Computed values

ZrS2O6 (P-3m1); rev-vdW-DF2; calculated energy gap 3.7 eV
C9H10P2 (P21); GLLB-SC; calculated energy gap 4.8 eV
AlGa<sub>5</sub>N<sub>3</sub>As<sub>3</sub> (P3m1, No. 156), -2.4% (0001) biaxial strain; HSE06; calculated energy gap 0.0 eV
Ga<sub>6</sub>PAs<sub>2</sub>Sb<sub>3</sub> (P1, No. 1); LDA; calculated energy gap 0.0 eV
Cd3Hg2Se2Te3 (Cm), +1.6% biaxial strain in the (001) plane; revTPSS; calculated energy gap 0.0 eV
2H-InAgO2 (P63/mmc); r2SCAN; calculated energy gap 0.7 eV; vs experimental value: InAgO2 (α, delafossite, R-3m): band gap = 1.92 eV
PbGeS<sub>2</sub>O<sub>8</sub> (R-3m, No. 166); HSE06; calculated energy gap 4.3 eV
PbCdCs<sub>2</sub> (Cmcm, No. 63); CAM-B3LYP; calculated energy gap 2.8 eV
NiCoSi (Pnma, No. 62), pressurized to 15 GPa; r2SCAN; calculated energy gap 0.0 eV
RhTaBaO<sub>6</sub> (P312, No. 149); LDA; calculated energy gap 0.0 eV
Al<sub>2</sub>In<sub>4</sub>P<sub>5</sub>As (P3m1, No. 156), +1.6% (0001) biaxial strain; HSEsol; calculated energy gap 1.4 eV
CuLi<sub>7</sub> (Fmmm, No. 69); HSE12; calculated energy gap 0.0 eV
MgGeH6 (R-3); HSE06; calculated energy gap 1.4 eV
C28H12F4N4O2S2 (P-1), at 2 GPa; HSE06+D3; calculated energy gap 0.8 eV
C8H14O4 (P1), at 2 GPa; LDA; calculated energy gap 4.8 eV
Al<sub>4</sub>CdSbAs<sub>3</sub>Se (Pm, No. 6), +1.5% (100) biaxial strain; PBE0-1/3; calculated energy gap 2.7 eV
TlHgCsCl<sub>6</sub> (P312, No. 149); HSEsol; calculated energy gap 3.3 eV
C<sub>4</sub>H<sub>12</sub>Br<sub>6</sub>O<sub>4</sub>Ta<sub>2</sub> (P-1, No. 2); DD-RSH-CAM; calculated energy gap 5.1 eV
Al<sub>2</sub>AuPd (P-3m1, No. 164), at the lattice parameters of PdAuIn<sub>2</sub>; HSE12s; calculated energy gap 0.0 eV
vacancy-ordered double perovskite Rb<sub>2</sub>SeBr<sub>6</sub> (Fm-3m, No. 225), uniaxial [111] strain of +1.2%; HSE06; calculated energy gap 2.7 eV
SnCa<sub>2</sub>O<sub>4</sub> (Pbam, No. 55), +3% (010) biaxial strain; r2SCAN; calculated energy gap 3.1 eV; vs experimental value: unstrained SnCa2O4 (Pbam): band gap = 5.05 eV
Cd5HgS3TeSe2 (Cm), -2.4% biaxial strain in the (001) plane, other dimensions held; GW (G0W0@r2SCAN); calculated energy gap 1.2 eV
C<sub>3</sub>H<sub>12</sub>AlN (R3m, No. 160), at the lattice parameters of C<sub>3</sub>H<sub>12</sub>GaN; HSE06+D3; calculated energy gap 6.7 eV
Cd2SSe (R3m); HSE06; calculated energy gap 0.6 eV
AuCuNiSr (Pm, No. 6), +1% (100) biaxial strain; LDA; calculated energy gap 0.0 eV
SnZr<sub>2</sub>HfTe<sub>8</sub> (P2/m, No. 10); HSE06+D3(BJ); calculated energy gap 0.0 eV
B2 AlPd, +0.8% (001) biaxial strain; optB88-vdW; calculated energy gap 0.0 eV
Cu<sub>4</sub>La<sub>2</sub>P<sub>3</sub> (I-4m2, No. 119); HSE06; calculated energy gap 0.0 eV
Pb<sub>2</sub>Sr<sub>3</sub>Ba<sub>3</sub>SbGe<sub>3</sub> (C2, No. 5), -1% (010) biaxial strain; HSE06; calculated energy gap 0.0 eV
C<sub>2</sub>H<sub>6</sub>Br<sub>5</sub>SeTa (Cmc2<sub>1</sub>, No. 36); rVV10; calculated energy gap 1.8 eV
Pd4Ag5 (Immm), -3% biaxial strain in the (100) plane; PBEsol; calculated energy gap 0.0 eV
Ce<sub>2</sub>CN<sub>2</sub>O<sub>2</sub> (P-3m1, No. 164), at the lattice parameters of Sm<sub>2</sub>CN<sub>2</sub>O<sub>2</sub>; PBEsol+SOC; calculated energy gap 0.0 eV